Computed values

Calculations on C diffusion along the Σ9 (114)[1-10] symmetric tilt grain boundary in fcc Rh with r2SCAN meta-GGA (remark: this method missed its lab check) yield an energy of the substitutional C above the most stable state of C there of 1.17 eV and an energy of the interstitial C above the most stable state of C there of 0.00 eV.
With DFT (PBEsol), we obtain for C diffusion in bulk Mo (remark: the same calculation in r2SCAN missed its lab check) an energy of the substitutional C above the most stable state of C there of 1.29 eV and an energy of the interstitial C above the most stable state of C there of 0.00 eV.
Calculations on C interface diffusion at the Cu(111) ∥ Mo(110) CSL interface (10:8 lattice match, 5.3° rotation, strains of 0.3% and -1.7% in Mo) with DFT (PBEsol) (remark: the same calculation in r2SCAN missed its lab check; an idealized interface) yield an energy of the substitutional C above the most stable state of C there of 1.01 eV and an energy of the interstitial C above the most stable state of C there of 0.00 eV.
With RPBE, we obtain for C diffusion along the coincidence interface of W(001) with TiN(001) (8:9 lattice match, 45° rotation, strains of -0.2% and -0.2% in TiN) (remark: the same calculation in r2SCAN missed its lab check; an idealized interface) an energy of the substitutional C above the most stable state of C there of 0.25 eV and an energy of the interstitial C above the most stable state of C there of 0.00 eV.
Calculations on C diffusion along the coincidence interface of Ru(0001) with two sheets of graphene (near-coincidence match of 13:16 surface cells, in-plane rotation 13.9°, misfit accommodated by straining graphene -1% and -1%) with r2SCAN+rVV10 (remark: the same calculation in r2SCAN missed its lab check; an idealized interface) yield an energy of the substitutional C above the most stable state of C there of 0.31 eV and an energy of the interstitial C above the most stable state of C there of 0.00 eV.
With r2SCAN+rVV10, we obtain for C diffusion along the coincidence interface of Cu(111) with two sheets of 2H-MoS2 (19:12 lattice match, 6.6° rotation, strains of -0.2% and -0.2% in MoS₂) (remark: the same calculation in r2SCAN missed its lab check; an idealized interface) an energy of the substitutional C above the most stable state of C there of 0.43 eV and an energy of the interstitial C above the most stable state of C there of 0.00 eV.
With RPBE, we obtain for volume diffusion of carbon in ruthenium (remark: the same calculation in r2SCAN missed its lab check) an energy of the substitutional C above the most stable state of C there of 1.84 eV and an energy of the interstitial C above the most stable state of C there of 0.00 eV.
With DFT (PBEsol), we obtain for C diffusion along the coincidence interface of Ru(0001) with β-Si3N4(0001) (25:3 lattice match, 30° rotation, strains of 2.6% and 2.6% in Si₃N₄) (remark: the same calculation in r2SCAN missed its lab check; an idealized interface) an energy of the substitutional C above the most stable state of C there of 1.39 eV and an energy of the interstitial C above the most stable state of C there of 0.00 eV.